DFT results

Task: estimate the r²SCAN result for Ba3SrTa2O9 (space group P63/mmc).
Answer: energy separation ΔE to the next valence band 0.00 eV

Task: estimate the r²SCAN result for LaIrAuAl5 (space group Imm2).
Answer: ε_1 at 633 nm 0.71 and ε_2 at 633 nm 23